A (010) slab of ordered Ga0.5Al0.5N (space group Pmc21, No. 26) (d_slab = 16.3 Å) was studied in PBE (remark: doubtful: it includes the strain energy of another functional's geometry), where its specific surface energy equals 1.7 J/m².
Within PBEsol, the (100) surface of PdNiGe2 (space group Pmn21) (5.3 Å film) is found to have an electron work function of 4.5 eV.